{"compound": "rhombohedral molybdenum(IV) sulfide", "system": "copper interstitial", "method": "r2SCAN+rVV10 with HSE06 band edges + a hydrogenic model with r2SCAN's band mass", "remark": "a lower state may be missing; less sure for a partly filled d or f shell", "ε(+/0) − E_v [eV]": 1.35, "E_c − ε(+/0) [eV]": 0.08}
{"compound": "β-silicon nitride", "space_group": "P6_3/m", "system": "substitutional bismuth impurity at the silicon site, N↑ − N↓ equivalent to 1 μB at q = 0 and 0 μB at q = -1, higher-lying local minimum at q = 0", "method": "hybrid DFT (HSE06)", "remark": "it has rearranged away from the named sites; one charge is never the lowest (negative U)", "ε(0/-) − E_v [eV]": 1.73, "E_c − ε(0/-) [eV]": 4.03}
{"compound": "m-hafnium dioxide", "system": "substitutional lithium impurity at the hafnium site, net magnetization 3 μB (q = +2), 2 μB (q = +1)", "method": "DD-r2SCAN", "remark": "the same atoms are lower as another defect; the spin is unsure; the host itself traps this carrier about as well", "ε(2+/+) − E_v [eV]": 0.72, "E_c − ε(2+/+) [eV]": 5.86}
{"compound": "O interstitial in amorphous Ga-Zn-O (Ga:Zn = 5:1)", "system": "peroxide site, bond lengths at q = 0: O(1)–Ga 1.88 Å, O(1)–Zn 2.33 Å, O(2)–Ga 1.96 Å, O(2)–Zn 2.05 Å", "method": "DFT (r2SCAN)", "remark": "a learned potential made the glass; not checked against measurements, and a related check on crystals missed; one site in one model", "ε(0/2-) − E_v [eV]": 1.10}
{"compound": "wurtzite beryllia", "system": "molybdenum interstitial", "method": "DD-RSH-CAM", "remark": "a lower state may be missing; less sure for a partly filled d or f shell; the host's gap may be too wide; this method missed its lab check", "ε(3+/2+) − E_v [eV]": 5.26, "E_c − ε(3+/2+) [eV]": 6.41, "ε(2+/+) − E_v [eV]": 6.19, "E_c − ε(2+/+) [eV]": 5.48, "ε(+/0) − E_v [eV]": 7.65, "E_c − ε(+/0) [eV]": 4.03}
{"compound": "Pb2ZrTiO6 (PZT 50/50)", "space_group": "R3m", "system": "tungsten interstitial", "method": "r2SCAN with HSE06 band edges", "remark": "a lower state may be missing; spin-orbit coupling matters here, and is left out; less sure for a partly filled d or f shell; a charge may not be stable; the host's gap is unsure", "ε(+/0) − E_v [eV]": 2.94, "E_c − ε(+/0) [eV]": 0.94, "ε(0/-) − E_v [eV]": 3.19, "E_c − ε(0/-) [eV]": 0.69}
{"compound": "hawleyite (cadmium(II) sulfide)", "system": "substitutional cobalt impurity at the cadmium site", "method": "r2SCAN with HSE06 band edges", "remark": "less sure for a partly filled d or f shell; this method missed its lab check", "ε(+/0) − E_v [eV]": 0.24, "E_c − ε(+/0) [eV]": 1.86}
{"compound": "bixbyite indium sesquioxide", "system": "substitutional manganese impurity at the indium site, Wyckoff position 24d, coordinated by 6 O at an average distance of 2.19 Å", "method": "DD-RSH-CAM", "remark": "less sure for a partly filled d or f shell; the carriers may be the host's own; a charge may not be stable; the host's gap may be too wide; this method missed its lab check", "ε(4+/2+) − E_v [eV]": 1.04, "E_c − ε(4+/2+) [eV]": 2.63, "ε(2+/+) − E_v [eV]": 1.17, "E_c − ε(2+/+) [eV]": 2.50}
{"compound": "interstitial Ca in amorphous AlN", "system": "ground-state site in each structural model, averaged over models", "method": "r2SCAN+rVV10 on r2SCAN geometries", "remark": "not checked against measurements; a learned potential made the glass; a charge between them is left out, as it didn't stay on the guest", "ε(2+/0) − E_v [eV]": 1.64}
{"compound": "cristobalite-like germanium diselenide", "space_group": "I-42d", "system": "carbon interstitial", "method": "r2SCAN+rVV10 with HSE06 band edges", "remark": "a lower state may be missing", "ε(0/-) − E_v [eV]": 1.85, "E_c − ε(0/-) [eV]": 0.52}
{"compound": "rhombohedral lanthanum aluminum oxide", "space_group": "R-3c", "system": "titanium interstitial", "method": "DD-RSH-CAM", "remark": "a lower state may be missing; less sure for a partly filled d or f shell; r2SCAN misplaces the host's 4f levels; the host's gap may be too wide; this method missed its lab check", "ε(2+/+) − E_v [eV]": 4.57, "E_c − ε(2+/+) [eV]": 1.82, "ε(+/0) − E_v [eV]": 5.82, "E_c − ε(+/0) [eV]": 0.57}
{"compound": "rhombohedral yttrium oxyfluoride", "system": "substitutional phosphorus impurity at the fluorine site", "method": "r2SCAN with HSE06 band edges", "remark": "the host's gap may be too narrow", "ε(2+/0) − E_v [eV]": 3.43, "E_c − ε(2+/0) [eV]": 3.21}
{"compound": "wurtzite gallium(III) nitride", "space_group": "P6_3mc", "system": "substitutional silver impurity at the gallium site, net magnetization 2 μB (q = 0), 1 μB (q = -1)", "method": "DFT (r2SCAN)", "remark": "this method missed its lab check", "ε(0/-) − E_v [eV]": 0.88, "E_c − ε(0/-) [eV]": 1.48}
{"compound": "ZrSiO4", "space_group": "I41/amd", "system": "interstitial W", "method": "DD-RSH-CAM", "remark": "a lower state may be missing; spin-orbit coupling matters here, and is left out; less sure for a partly filled d or f shell; an unsure finite-size correction; this method missed its lab check", "ε(6+/5+) − E_v [eV]": 2.22, "E_c − ε(6+/5+) [eV]": 5.76}
{"compound": "cubic boron nitride", "system": "defect pair of a vacant boron site and a substitutional oxygen impurity at the nitrogen site, lowest-energy structure taken separately for each charge", "method": "DD-r2SCAN", "remark": "not checked against measurements", "ε(0/-) − E_v [eV]": 2.62, "pressure coefficient of the (0/-1) transition level relative to the valence band maximum [meV/GPa]": 4, "pressure coefficient of E_C − ε(0/-1) [meV/GPa]": 0}
{"compound": "diamond cubic silicon", "space_group": "Fd-3m", "system": "defect pair of a substitutional zinc dopant and a substitutional carbon dopant, net magnetization 2 μB (q = 0), 1 μB (q = -1)", "method": "DD-r2SCAN", "remark": "the spin is unsure", "ε(0/-) − E_v [eV]": 0.33, "E_c − ε(0/-) [eV]": 0.82}
{"compound": "Sn on P's site in free-standing monolayer phosphorene", "method": "dielectric-dependent range-separated hybrid r2SCAN", "remark": "depends on the cell's size; such values missed their lab check", "ε(0/-) − E_v [eV]": 1.03, "E_c − ε(0/-) [eV]": 1.12, "(0/-1) charge transition level relative to the vacuum level [eV]": -4.73}
{"compound": "2H-tungsten diselenide", "space_group": "P6_3/mmc", "system": "substitutional bismuth impurity at the selenium site", "method": "G₀W₀@r2SCAN + r2SCAN+rVV10 relaxation energies", "remark": "spin-orbit coupling matters here, and is left out; not converged with the cell's size; not checked against measurements", "ε(0/-) − E_v [eV]": 0.31}
{"compound": "YAG (Y3Al5O12)", "space_group": "Ia-3d", "system": "W on Al's site, on the 16a site with 6 O neighbours at a mean 1.92 Å", "method": "r2SCAN with HSE06 band edges", "remark": "spin-orbit coupling matters here, and is left out; less sure for a partly filled d or f shell; an unsure finite-size correction; the host's gap may be too narrow", "ε(3+/2+) − E_v [eV]": 2.55, "E_c − ε(3+/2+) [eV]": 3.71}
{"compound": "4H-silicon carbide", "system": "nitrogen interstitial", "method": "G₀W₀@r2SCAN + r2SCAN relaxation energies", "remark": "a lower state may be missing; the host's gap may be too narrow; not converged with the cell's size; not checked against measurements", "ε(+/0) − E_v [eV]": 1.12, "ε(0/-) − E_v [eV]": 2.25}
{"compound": "ordered Ga0.125Al0.875N", "space_group": "Cm", "system": "substitutional cadmium impurity at the gallium site, ordered phase of the alloy", "method": "r2SCAN with HSE06 band edges + a polaron self-interaction correction", "remark": "may be too deep; the host's gap may be too narrow; this method missed its lab check", "ε(0/-) − E_v [eV]": 1.29, "E_c − ε(0/-) [eV]": 3.93}
{"compound": "zinc-blende Ge0.5Si0.5", "system": "arsenic interstitial", "method": "G₀W₀@r2SCAN + r2SCAN relaxation energies", "remark": "a lower state may be missing; not converged with the cell's size; not checked against measurements", "ε(+/0) − E_v [eV]": 0.53, "ε(0/-) − E_v [eV]": 0.83}
{"compound": "α-germanium", "system": "tungsten interstitial", "method": "DD-RSH-CAM", "remark": "an unsure finite-size correction; a lower state may be missing; spin-orbit coupling matters here, and is left out; less sure for a partly filled d or f shell; this method missed its lab check", "ε(+/0) − E_v [eV]": 0.42, "E_c − ε(+/0) [eV]": 0.29}
{"compound": "nitrogen substituting for oxygen in amorphous indium gallium zinc oxide (In:Ga:Zn = 3:2:1)", "system": "original local environment of the O site: 1 Ga at 1.89 Å, 1 Zn at 1.94 Å, 2 In at 2.18 and 2.49 Å", "method": "DFT (r2SCAN)", "remark": "a learned potential made the glass; not checked against measurements, and a related check on crystals missed; one site in one model", "ε(+/-) − E_v [eV]": 0.68}